DFT results

Crystal  Space group  System  Functional  Remark  Result
GeSnS$_3$Te  P3m1  (0001)-plane biaxial strain: -0.5%  r2SCAN+D3(BJ)  without LO-TO splitting  top zone-centre optical mode 357 cm^-1
Mg3Hg2ZnS6  P3m1  -  DFT (PBEsol)  -  electron effective mass 0.14 mₑ